First-principles data

BEEF-vdW gives a neutral Ti-site vacancy (14-fold site) in Ti3Ru4Al [Pmmm, No. 47] (32-atom supercell, elemental reference states) (remark: doubtful: it includes the strain energy of another functional's geometry) a formation enthalpy of 4.40 eV.
PBEsol predicts that the (100) surface plane of VHfTaO6 [P4_2nm, No. 102] (slab thickness = 7.1 Å) has a total magnetic moment per atom of 0.22 Bohr magnetons per atom.
EAM (force field) gives TiNi5 [Cmmm, No. 65] a cell volume per atom of 11.7 A^3/atom.
PBEsol gives a neutral Cu-site vacancy (next to 3 Al and 9 Cu) in Ag2Cu3Al2 [R3m, No. 160] (28-site supercell) a near-Fermi-level density of states (DOS, window half-width ≈ 0.4 eV) of 0.311 states/eV per atom.